Calculated properties

formula, symmetry, case, method, remark, result
2H-tungsten disulfide, P6₃/mmc, "Cd substitutional on W (Cd_W), 1-in-8 replacement", r²SCAN50, "doubtful: the moment doesn't fit the electron count, so bands are partly filled on this k-mesh", calculated gap between filled and empty levels 0.000 eV; net spin moment of the cell 3.5 μB; largest spin moment on one atom 0.541 μB
AuAsTe, -, "(010) film, about 8 Å thick (on the ordered crystal's own axes), with P for the outermost As", HSE03, -, work function 4.88 eV